alpha-Al2O3, vacancy–Mg defect pair (VAl–MgAl), charge -1, spin 1/2, about C1 symmetry, nucleus: Al with 6 O at 1.76 to 2.08 Å, 1.92 Å from the atom with the most spin by r2SCAN on HSE06 geometries (remark: the ground state is unsure; the isotropic part lacks core polarization) → a_iso(²⁷Al) -14.8 MHz, b(²⁷Al) = (A∥ − A_iso)/2 1.09 MHz
aluminum nitride (AlN), Ge incorporated on the N sublattice (GeN), charge 0, spin 1/2, about C1 symmetry, nucleus: Al with 3 N at 1.87 to 1.89 Å and 1 Ge at 2.24 Å, 2.24 Å from the atom with the most spin by r2SCAN on HSE06 geometries (remark: the isotropic part lacks core polarization) → a_iso(²⁷Al) -10.2 MHz, b(²⁷Al) = (A∥ − A_iso)/2 1.96 MHz